{"formula": "SrPdSb", "sg": "P-6m2", "case": "(11-20) surface, t_film = 6.8 Å", "xc": "HSE06 hybrid DFT", "work function [eV]": 3.94}
{"formula": "Ni4CuSn", "sg": "C2/m", "case": "(100) surface, t_film = 11.5 Å", "xc": "DFT (PBEsol)", "work function [eV]": 4.54}
{"formula": "MgSc2N", "sg": "P63/mmc", "case": "(11-20) surface, t_film = 4.8 Å", "xc": "HSE06 hybrid DFT", "work function [eV]": 3.27}
{"formula": "FeCo4Al5", "sg": "P4/mmm", "case": "(110) surface, t_film = 6.0 Å", "xc": "DFT (PBEsol)", "work function [eV]": 4.88}
{"formula": "Si2Te", "case": "neutral missing Si atom (VSi) (next to 2 Si and 2 Te) in a sheet, 24-atom supercell", "xc": "optB86b-vdW", "remark": "doubtful", "work function [eV]": 4.26}
{"formula": "CaY8", "sg": "I4/mmm", "case": "(110) surface, 22.6 Å film", "xc": "HSE06 hybrid DFT", "work function [eV]": 2.75}
{"formula": "Mg3PtPd", "sg": "Cmcm", "case": "(010) surface, 15.9 Å film", "xc": "r2SCAN meta-GGA", "work function [eV]": 2.78}
{"formula": "Ba3Au4Cu2", "sg": "C2/m", "case": "(110) surface, t_film = 8.5 Å", "xc": "r2SCAN meta-GGA", "work function [eV]": 2.71}
{"formula": "YAuCuIn", "case": "(110) film, about 10 Å thick, with silver in place of the outermost gold", "xc": "MGGAC", "work function [eV]": 4.06}
{"formula": "ReGaSi", "sg": "P4/nmm", "case": "(110) surface, 11.2 Å film", "xc": "DFT (PBEsol)", "work function [eV]": 4.44}
{"formula": "GeO", "case": "As substituting for O in a sheet, 25% As", "xc": "DFT (PBEsol)", "remark": "doubtful", "work function [eV]": 3.99}
{"formula": "MgTaRuIr", "sg": "F-43m", "case": "(110) surface, 19.8 Å film", "xc": "r2SCAN meta-GGA", "work function [eV]": 4.46}